{"compound": "reaction Ir(acac)(CO)2* → Ir(acac)(CO)* + CO* on Ir(111)", "system": "acac: acetylacetonate", "method": "rev-vdW-DF2", "Ir-C separation at the saddle point for the dissociating bond [Å]": 2.91, "imaginary frequency of the transition state (magnitude, rigid slab) [1/cm]": 33, "net atomic Bader charges summed over the adsorbate in the transition state [e]": -0.07, "ZPVE correction to the forward barrier height [eV]": -0.02}